Calculated properties

HSE06 run on TaNbN2 (10-10) surface [P-62m, No. 189], 10.3-Å-thick slab finished: vacuum work function = 4.47 eV
HSE06 run on NbRh (101) surface [P4/mmm, No. 123], 9.1-Å-thick slab finished: vacuum work function = 4.55 eV
HSE06 run on Ca5Au4Ge (101) surface [P4/mmm, No. 123], 10.4-Å-thick slab finished: vacuum work function = 3.30 eV
r2SCAN+SOC run on TaSn2 (0001) surface [P6222, No. 180], 4.9-Å-thick slab finished: vacuum work function = 4.20 eV
r²SCAN run on MoSn4S10 [C2/m, No. 12], 2D sheet, layer number N = 1 (remark: doubtful: the cells may differ in a second way, such as a distortion that only some of them made, so their differences needn't come from the stated change) finished: vacuum work function = 6.37 eV
r²SCAN run on Sc2Au4ZnGa [R-3m], (11-20) surface, 11.5 Å film finished: vacuum work function = 4.25 eV
HSE06 run on Mg2InBi (100) surface [Pmmn, No. 59], 10.5-Å-thick slab finished: vacuum work function = 3.61 eV
r²SCAN run on PdNi4, (100) surface slab, approx. thickness: 7 Å, orientation: {211} (parent cubic basis) finished: vacuum work function = 4.63 eV
PBEsol run on Mo2C (11-20) surface [R-3m, No. 166], 7.4-Å-thick slab finished: vacuum work function = 4.12 eV [measured: Mo2C (phase not stated): work function 4.74 eV]
r²SCAN run on V5Pd (100) surface [C2/m, No. 12], 8.9-Å-thick slab finished: vacuum work function = 4.00 eV
HSE06 run on La4Bi2AsN2 (010) surface [C2/m, No. 12], 4.2-Å-thick slab finished: vacuum work function = 2.63 eV
HSE06 run on U2Ru2Sn (100) surface [P4/mbm, No. 127], 11.2-Å-thick slab finished: vacuum work function = 3.20 eV
HISS run on YNb2B6 (10-10) surface [P6/mmm, No. 191], 4.7-Å-thick slab finished: vacuum work function = 4.93 eV
BEEF-vdW run on CaCo2P2 (100) surface [P4/nmm, No. 129], 15.4-Å-thick slab finished: vacuum work function = 4.06 eV
HSE06 run on Sc5Bi4Se (001) surface [I4/mmm, No. 139], 14.6-Å-thick slab (remark: doubtful) finished: vacuum work function = 3.83 eV
PBEsol run on SrZn2In (11-20) surface [R3m, No. 160], 8.8-Å-thick slab finished: vacuum work function = 3.56 eV
r2SCAN+SOC run on Ba2Au3 (11-20) surface [R-3m, No. 166], 11.9-Å-thick slab finished: vacuum work function = 2.78 eV
r²SCAN run on TaNbNi (110) surface [Fmmm, No. 69], 6.3-Å-thick slab finished: vacuum work function = 4.21 eV
LDA run on HfPd2Ag (110) surface [P4/mmm, No. 123], 4.8-Å-thick slab finished: vacuum work function = 4.44 eV
PBEsol run on Au3Ag2In2 (100) surface [C2/m, No. 12], 17.7-Å-thick slab finished: vacuum work function = 4.40 eV
HSE06 run on MgNiIn (010) surface [Pnma, No. 62], 8.6-Å-thick slab finished: vacuum work function = 4.00 eV
r2SCAN+D3(BJ) run on Ti2Ag (100) surface [I4/mmm, No. 139], 7.3-Å-thick slab finished: vacuum work function = 3.46 eV
r2SCAN+rVV10 run on Hf3TiS4Se4, chlorine on the sulfur site (site 4 of 4) in a sheet, 1 out of 12 finished: vacuum work function = 5.25 eV
r2SCAN+rVV10 run on MgNi4As2 (001) surface [P42/mnm, No. 136], 7.3-Å-thick slab finished: vacuum work function = 4.77 eV
PBEsol run on CoAg2Al2 (11-20) surface [R3m, No. 160], 7.0-Å-thick slab finished: vacuum work function = 4.33 eV
HSE06 run on Ir2PdSn4 (10-11) surface [R-3m, No. 166], 7.2-Å-thick slab finished: vacuum work function = 4.40 eV
rMS-RPBEl run on Ti5CN4 [I4/mmm], (110) surface, 8.4 Å film finished: vacuum work function = 2.67 eV
r2SCAN+SOC run on LaGa3Al [I4mm], (100) surface, 9.0 Å film finished: vacuum work function = 3.86 eV
r²SCAN run on Hf6Si2P (10-10) surface [P-62m, No. 189], 18.6-Å-thick slab finished: vacuum work function = 3.95 eV
r²SCAN run on ScHf2N3 [P-3m1], (10-10) surface, 11.0 Å film finished: vacuum work function = 4.17 eV
HSE06 run on Pd4Te (001) surface [P-421c, No. 114], 5.7-Å-thick slab finished: vacuum work function = 4.82 eV
BLYP run on LaIrO4 (001) surface [P21/c, No. 14], 7.4-Å-thick slab finished: vacuum work function = 3.95 eV